cubic PtAl$_{2}$ (platinum dialuminide) (Fm$\bar{3}$m, cubic), interstitial iodine (I$_\text{i}$) diffusion, at rest I takes a site of Pt and pushes that atom out, at the highest saddle for diffusion in three dimensions, I next to 4 Pt and 4 Al, host Al displaced off the lattice sites; r2SCAN meta-GGA; q$_{Bader}$(I) -0.17 e; I Bader volume 27.5 Å³
hydroxylated α-cristobalite SiO$_{2}$(101) (single silanols, 4.9 OH/nm²), band of the Si-O stretch of OH bonded to Si (mixed with the motion of the slab's own bonds; 3 modes per cell) at the reacting site before the step O-HfBr3* + H2O → O-HfBr2(OH)* + HBr (earlier: HfBr4 binds at O-H and loses Br as HBr), 1.6 nm² cell; r2SCAN+rVV10; mean internuclear distance r of the bonds taking part in the stretch 1.623 Å; k$_{∥}$ (Cartesian, interatomic, along the bond) 27.3 eV/Å²; participation of the named motion in the band 65 %